Computed values

With r2SCAN+rVV10, we obtain for orthorhombic trinickel diarsenide (Imm2) a density of 8.17 g/cm³, a cohesion energy of 4.37 eV/atom and a density of states at the Fermi energy of 0.483 per eV per atom. Measurements on Ni3As2 (tetragonal) find a density of 7.86 g/cm³ (273 K).
Calculations on monoclinic Mg3N4Ta2 (Cm) with r2SCAN meta-GGA yield a density of 7.86 g/cm³, a formation energy with respect to competing phases of 45 meV per atom, a cohesion energy of 5.63 eV/atom and a density of states at the Fermi energy of 0.20 per eV per atom.
Calculations on monoclinic CuF6Pd2 (P2_1/c) with r2SCAN meta-GGA yield a density of 5.48 g/cm³, a formation energy with respect to competing phases of 6 meV per atom and a cohesion energy of 3.48 eV/atom.
With r2SCAN meta-GGA, we obtain for SrTa3Au (Pmma) a density of 11.96 g/cm³, a formation energy with respect to competing phases of 56 meV per atom, a cohesion energy of 6.10 eV/atom and a density of states at the Fermi energy of 0.97 per eV per atom.
With r2SCAN meta-GGA, we obtain for tetragonal sodium metaniobate (I4_1) a density of 3.38 g/cm³, a formation energy with respect to competing phases of 207 meV per atom and a cohesion energy of 5.74 eV/atom. In experiments on NaNbO3 (natroniobite), the density is 4.4 g/cm³ (natural mineral).
With r2SCAN+rVV10, we obtain for 3C-SiC (F-43m) a density of 3.23 g/cm³ and a cohesion energy of 6.59 eV/atom. Experimentally, SiC (F-43m) has a density of 3.21 g/cm³ (β (3C), 293 K) and a cohesive energy of 1185 kJ/mol (zinc blende).
Calculations on orthorhombic La4PZn5 (Immm) with r2SCAN meta-GGA yield a density of 6.13 g/cm³, a formation energy with respect to competing phases of 100 meV per atom, a cohesion energy of 3.22 eV/atom and a density of states at the Fermi energy of 0.62 per eV per atom.
Calculations on tetragonal cobalt monoselenide (P4_2/mnm) with r2SCAN+rVV10 yield a density of 5.33 g/cm³ and a cohesion energy of 4.05 eV/atom. In the lab, CoSe (P63/mmc) shows a cohesive energy of 721 kJ/mol (heats of formation). In the lab, CoSe (hexagonal, P63/mmc) shows a density of 7.65 g/cm³ (298 K).
With r2SCAN meta-GGA, we obtain for monoclinic GeMoO4 (C2/m) a density of 6.34 g/cm³, a formation energy with respect to competing phases of 26 meV per atom and a cohesion energy of 5.42 eV/atom.
With r2SCAN meta-GGA, we obtain for tetragonal Cu3GaMn4 (P4/mmm) a density of 7.44 g/cm³ and a density of states at the Fermi energy of 0.289 per eV per atom.
With r2SCAN meta-GGA, we obtain for rhombohedral Ca3Ru (R-3m) a density of 2.54 g/cm³, a formation energy with respect to competing phases of 64 meV per atom, a cohesion energy of 3.07 eV/atom and a density of states at the Fermi energy of 0.54 per eV per atom.
Calculations on cubic Mn7Rh8Sb (Pm-3m) with r2SCAN+rVV10 yield a density of 9.73 g/cm³, a formation energy with respect to competing phases of -6 meV per atom, a cohesion energy of 5.06 eV/atom and a density of states at the Fermi energy of 0.59 per eV per atom.
With r2SCAN+rVV10, we obtain for GeSbSe4 (Pm) a density of 5.11 g/cm³, a formation energy with respect to competing phases of 75 meV per atom, a cohesion energy of 3.14 eV/atom and a density of states at the Fermi energy of 0.03 per eV per atom.
With r2SCAN+rVV10, we obtain for hexagonal BeBiLi (P6_3mc) a density of 6.80 g/cm³, a formation energy with respect to competing phases of 149 meV per atom and a cohesion energy of 2.81 eV/atom.
Calculations on tetragonal In2Sb4SnZn (P-42_1m) with r2SCAN+rVV10 yield a density of 5.70 g/cm³, a formation energy with respect to competing phases of 5 meV per atom and a cohesion energy of 2.84 eV/atom.
With r2SCAN+U, we obtain for Fe3O4 (C2/m) a density of 5.08 g/cm³ and a formation energy with respect to competing phases of 19 meV per atom. When Fe3O4 (cubic, Fd-3m) is measured, the density is 5180 kg/m³, or 5.18 g/cm³ (293 K).
Calculations on monoclinic Co5Ge3 (C2/c) with r2SCAN meta-GGA yield a density of 8.76 g/cm³, a formation energy with respect to competing phases of 77 meV per atom, a cohesion energy of 4.41 eV/atom and a density of states at the Fermi energy of 0.36 per eV per atom.
Calculations on Ba2WPN5 (Pnma) with r2SCAN meta-GGA yield a density of 5.70 g/cm³, a formation energy with respect to competing phases of -9 meV per atom and a cohesion energy of 5.40 eV/atom.
With r2SCAN+rVV10, we obtain for triclinic AuBiO5S (P-1) a density of 7.51 g/cm³, a formation energy with respect to competing phases of 111 meV per atom and a cohesion energy of 4.12 eV/atom.
Calculations on rhombohedral B2Mg5 (R-3m) with r2SCAN meta-GGA yield a density of 2.02 g/cm³, a formation energy with respect to competing phases of 9 meV per atom, a cohesion energy of 3.06 eV/atom and a density of states at the Fermi energy of 0.30 per eV per atom.
Calculations on rhombohedral LiMoO2 (R-3m) with r2SCAN+U yield a density of 5.51 g/cm³ and a formation energy with respect to competing phases of -32 meV per atom.
With r2SCAN+rVV10, we obtain for orthorhombic Cu6InP3 (Imm2) a density of 6.79 g/cm³, a formation energy with respect to competing phases of 155 meV per atom, a cohesion energy of 3.79 eV/atom and a density of states at the Fermi energy of 0.17 per eV per atom.
With r2SCAN meta-GGA, we obtain for tetragonal FeMn2N2 (I4/mmm) a density of 6.25 g/cm³, a formation energy with respect to competing phases of 8 meV per atom, a cohesion energy of 4.60 eV/atom and a density of states at the Fermi energy of 0.26 per eV per atom.
Calculations on tetragonal Cr6Pt (I4/mmm) with r2SCAN meta-GGA yield a density of 8.86 g/cm³, a formation energy with respect to competing phases of 100 meV per atom, a cohesion energy of 3.84 eV/atom and a density of states at the Fermi energy of 0.46 per eV per atom.
With rev-vdW-DF2, we obtain for Si2Te3 (R-3) a density of 4.45 g/cm³ and a formation energy with respect to competing phases of 7 meV per atom. When Si2Te3 (hexagonal, P-31c) is measured, the density is 4.53 g/cm³ (X-ray).
With r2SCAN meta-GGA, we obtain for Ba5NiO2 (P-1) a density of 3.57 g/cm³, a formation energy with respect to competing phases of 102 meV per atom, a cohesion energy of 3.86 eV/atom and a density of states at the Fermi energy of 0.44 per eV per atom.
With r2SCAN meta-GGA, we obtain for Ba2SnTe3 (P-3m1) a density of 5.34 g/cm³, a formation energy with respect to competing phases of 54 meV per atom and a cohesion energy of 3.81 eV/atom.
With r2SCAN meta-GGA, we obtain for monoclinic AsCdK4P (P2_1/m) a density of 2.39 g/cm³, a formation energy with respect to competing phases of 0 meV per atom and a cohesion energy of 2.05 eV/atom.
Calculations on triclinic BiMg3O5 (P-1) with r2SCAN+rVV10 yield a density of 5.93 g/cm³, a formation energy with respect to competing phases of 47 meV per atom and a cohesion energy of 4.83 eV/atom.
With r2SCAN meta-GGA, we obtain for orthorhombic Si3Zr (Pmma) a density of 4.14 g/cm³, a formation energy with respect to competing phases of 45 meV per atom, a cohesion energy of 5.37 eV/atom and a density of states at the Fermi energy of 0.19 per eV per atom.
With r2SCAN+rVV10, we obtain for triclinic BiGeNbSe6 (P1) a density of 5.89 g/cm³, a formation energy with respect to competing phases of 118 meV per atom and a cohesion energy of 3.74 eV/atom.
With r2SCAN meta-GGA, we obtain for orthorhombic Ba2CoCuN2 (Pbcm) a density of 5.85 g/cm³, a formation energy with respect to competing phases of 15 meV per atom, a cohesion energy of 4.22 eV/atom and a density of states at the Fermi energy of 0.08 per eV per atom.